compound; system; theory; remark; result
transition state of nitrogen in-diffusion at the Co–Si-terminated CoSi(100) surface; N coverage 1.3 atoms/nm², between the most stable surface site and the most stable subsurface site up to 2.15 Å deep; rev-vdW-DF2; -; "height of N above the clean surface's top atoms -0.57 Å; distance from N to the nearest Si 1.72 Å; distance from N to the nearest Co 1.82 Å; Bader charge of N -1.77 e"
atomic N on the stepped (10-15) facet of Ru; N adlayer at 9.9 at./nm² (10 at./cell), energetically preferred site of the most weakly held atom, rest of the layer still on the surface; rev-vdW-DF2; metastable, as a structure with two adatoms bonded lies lower; "height of N above the clean surface's top atoms -0.13 Å; distance from N to the nearest Ru 1.88 Å; distance from N to the nearest other N of the layer 2.72 Å; Bader charge of N -0.78 e"
N adsorbed on Al-terminated NiAl(100); N adlayer at 4.5 at./nm² (3 at./cell), energetically preferred site of the most weakly held atom, rest of the layer still on the surface; rev-vdW-DF2; -; "height of N above the clean surface's top atoms 0.59 Å; distance from N to the nearest Al 1.98 Å; distance from N to the nearest Ni 2.17 Å; distance from N to the nearest other N of the layer 2.88 Å; Bader charge of N -2.24 e"
transition state of nitrogen in-diffusion at the Al–Ru-terminated RuAl(110) surface; θ_N = 1.3 atoms/nm², between the lowest energy minima in the depth ranges 0–2.15 Å and 2.15–4.3 Å; rev-vdW-DF2; -; "height of N above the clean surface's top atoms -1.07 Å; distance from N to the nearest Ru 1.82 Å; distance from N to the nearest Al 1.91 Å; Bader charge of N -1.44 e"
saddle-point configuration for an inward N hop at the Si-terminated IrSi(011) surface; axes b < a < c, the most weakly bound atom of an adsorbed layer of 5.1 N atoms/nm² (4 per cell), with the others left on the surface, between its most stable site up to 2.15 Å deep and that 2.15 to 4.3 Å deep; rev-vdW-DF2; "the layer reconstructs the surface, and other reconstructions may be lower; a whole plane shifted sideways, so it may depend on the slab's size"; "height of N above the clean surface's top atoms -4.13 Å; distance from N to the nearest Si 1.85 Å; distance from N to the nearest Ir 1.96 Å; distance from N to the nearest other N of the layer 4.77 Å; Bader charge of N -1.47 e"